Crystal & Symmetry & Case & Theory & Remark & Result \\
\hline
4H-PbI$_2$ & P6$_3$mc & - & DFT (LDA) & - & harmonic mean of the directional hole effective masses 1.032 m_0 \\
NiAl2 & - & (001) film, about 12 Å thick ({001} on the underlying tetragonal axes), with Sn for the outermost Al & DFT-PBEsol & doubtful & average DOS within approximately ±0.2 eV of the Fermi level 0.315 states/eV per atom \\
Sn4S6TeSe & R3m & - & MACE-MPA-0+D3(BJ) (machine-learned potential) & - & volume 24.2 Å³/atom \\
Hf$_{12}$AsS$_{20}$Se$_3$ & R3 & - & PBE+D3(BJ) & doubtful & largest local spin magnetic moment μ$_{spin}$ 0.039 μ_B \\